Crystal  Symmetry  Case  Theory  Remark  Result
GeMo2Si5Ti  C2, monoclinic  -  r2SCAN  -  heat of formation -0.4 eV/atom
CaLa3In12  P4/mmm  neutral La interstitial, 32-atom cell  r2SCAN  doubtful: a label or description may not fit the structure that was computed  electronic density of states near the Fermi level (within about 0.4 eV) 0.474 states/eV per atom
B3Ga4P7  Cm, monoclinic  neutral phosphorus vacancy (V_P) (site 5 of 7), 42-atom cell  LDA  doubtful: the moment doesn't fit the electron count, so bands are partly filled on this k-mesh  total spin magnetic moment of the cell 0.762 μB; maximum local spin moment 0.095 μB
Ag4Zn5Al  P4/mmm  (110) surface, 7.9 Å film  r2SCAN  -  surface energy 1.1 J/m²